Computed values

We ran r2SCAN ΔSCF on r2SCAN+rVV10 geometries on an F atom (in C4F6; bonded to C; F-C 1.31 Å; one of 3 alike) of reacted hexafluorobutadiene (turned into C5H3F6 (with CH3 from the slab, on Si)) on low-cristobalite SiO2 (101) facet carrying trimethylsilyloxy groups at 2.4/nm² and OH at 2.4/nm² (surface concentration Γ = 0.61 nm⁻²) (remark: not checked against measurements; one of several forms of this termination; other products may be lower) and found that its F 1s core-level binding energy shift ΔEB referenced to F in the 1.31 Å F–C bond of the free C4F6 molecule is -1.69 eV, its initial-state part of the F 1s shift (relative to F bonded to C in gaseous C4F6, 1.31 Å from its heavy neighbour) is -0.87 eV and its final-state (screening) part of the F 1s shift (relative to F bonded to C in gaseous C4F6, 1.31 Å from its heavy neighbour) is -0.82 eV.

We ran PBEsol ΔSCF on r2SCAN+rVV10 geometries on an F atom (bonded to Al of the surface; 2.3 Å above the adsorbate-free surface's top heavy atom) of reacted WF6 (split into F4W (on Al and O) and 2 × F (on Al)) on Al2O3(0001) (α phase, clean surface) (surface concentration Γ = 0.73 nm⁻²) (remark: not checked against measurements; other products may be lower) and found that its F 1s BE shift (reference: F attached to W in WF6 vapor) is -3.94 eV.

When an F atom (in C4F5; bonded to C; one of 4 alike) of reacted hexafluorobutadiene (split into C4F5 (on Ti) and F (on Ti)) on bare TiN (100) substrate (surface concentration Γ = 0.86 nm⁻²) is calculated with PBEsol ΔSCF on r2SCAN+rVV10 geometries (remark: not checked against measurements; other products may be lower; the hole is probably overscreened in this small cell; a charge-transfer final state, so the main line may lie higher), the shift in fluorine 1s binding energy, referred to the vacuum level by adding the adsorbate-free surface's work function, from that of C-bonded F lying 1.31 Å from its heavy neighbor in C4F6 vapor is -3.34 eV.

When an F atom (bonded to C; F-C 1.35 Å; one of 5 alike) of intact adsorbed hexafluorobutadiene on pristine surface of amorphous InGaZnO4 (surface concentration Γ = 0.86 nm⁻²) is calculated with HSE06 ΔSCF on r2SCAN+rVV10 geometries (remark: not checked against measurements; one small patch, and a learned potential made the glass; a bond of the surface opens), the F 1s core-level binding energy shift ΔEB referenced to F in the 1.31 Å F–C bond of the free C4F6 molecule is -2.30 eV.

We ran RPBE ΔSCF on r2SCAN+rVV10 geometries on an F atom (in FS; bonded to S) of reacted SF6 (split into FS (on W) and 5 × F (on W)) on bare (110)-oriented tungsten surface (surface concentration Γ = 0.88 nm⁻²) (remark: not checked against measurements; other products may be lower) and found that its F 1s BE shift (after adding the work function of the surface without adsorbates, reference: F attached to S in SF6 vapor) is -7.00 eV.

When an F atom (no bond to the surface; accepting 4 H bonds from N) of reacted XeF2 (split into Xe (with no bond to the surface), F (with no bond to the surface) and F (on Si)) on NH2- and NH-covered beta-phase Si3N4(0001) (6.0 and 6.0 per nm², respectively) (surface concentration Γ = 0.67 nm⁻²) is calculated with r2SCAN ΔSCF on r2SCAN+rVV10 geometries (remark: not checked against measurements; other products may be lower), the F 1s BE shift (reference: F attached to Xe in XeF2 vapor) is -5.97 eV, the initial-state component of the F 1s binding energy shift with respect to F bound to Xe in gaseous XeF2 is -5.05 eV and the final-state contribution to the F 1s core-level shift relative to F bonded to Xe in gas-phase XeF2 is -0.92 eV.

When an F atom (bonded to Si of the surface) of reacted CH2F2 (split into CH2F (on Si) and F (on Si)) on bare NiSi(010), in the setting Pnma, whose b is the shortest axis (coverage 0.89 per nm²) is calculated with PBEsol ΔSCF on r2SCAN+rVV10 geometries (remark: not checked against measurements; the thin slab distorts; the surface is metastable, as it has a lower form; other products may be lower), the F 1s BE shift (after adding the work function of the surface without adsorbates, reference: F attached to C in CH2F2 vapor) is -3.91 eV.

We ran HSE06 ΔSCF on r2SCAN geometries on a complex of F substituting for S and a H interstitial in 2H-MoS2 (2H polytype, at the measured lattice, charge 0, atom: F with 2 Mo at 2.16 Å and 2 S at 2.68 Å, part of the defect) (remark: such values missed their lab check, which had only other elements) and found that its F 1s core-level shift with respect to F_S in the -1 charge state is 0.65 eV.

We ran PBEsol ΔSCF on r2SCAN+rVV10 geometries on an F atom (bonded to Ta of the surface) of reacted HF (split into F (on Ta) and H (on Ta)) on bare cubic TaN(100), distorted (coverage 0.65 per nm²) (remark: not checked against measurements; the thin slab distorts; the surface is metastable, as it has a lower form; the slab is probably too thin, so it may be 0.4 eV off; other products may be lower) and found that its F 1s BE shift (after adding the work function of the surface without adsorbates, reference: F attached to H in HF vapor) is -6.55 eV.

We ran r2SCAN ΔSCF on a complex of F substituting for O and a F interstitial in m-ZrO2 (charge 0, on the O site with 3 Zr at 2.05 to 2.16 Å, atom: F with 1 F at 2.24 Å, 3 Zr at 2.27 to 2.44 Å and 7 O at 2.39 to 2.87 Å, part of the defect) (remark: such values missed their lab check, which had only other elements) and found that its F 1s core-level shift with respect to F_O in the +1 charge state is -1.62 eV, its F 1s initial-state CLS vs. F_O (q = +1) is -1.44 eV and its final-state contribution to the F 1s core-level shift relative to F on the O site in charge state +1 is -0.18 eV.

We ran RPBE ΔSCF on r2SCAN+rVV10 geometries on an F atom (bonded to C; one of 6 alike) of intact adsorbed hexafluoroacetylacetone (enol) on bare Cu(111) (coverage 1.14 per nm²) (remark: not checked against measurements) and found that its core-level F 1s binding-energy shift (relative to F bonded to C in gaseous Hhfac, 1.34 Å from its heavy neighbour, after adding the adsorbate-free surface's work function) is -2.51 eV.

We ran RPBE ΔSCF on r2SCAN+rVV10 geometries on an F atom (in F3W; bonded to W, and to Mo of the surface; one of 2 alike) of the adsorbed product of the step WF4* → WF3* + F* (earlier: WF6 dissociates at its bond to F, then the fragment gives F to the face) on bare (110)-oriented molybdenum surface (surface concentration Γ = 0.89 nm⁻²) (remark: not checked against measurements; the product may have lower forms) and found that its F 1s BE shift (after adding the work function of the surface without adsorbates, reference: F attached to W in WF6 vapor) is -4.20 eV.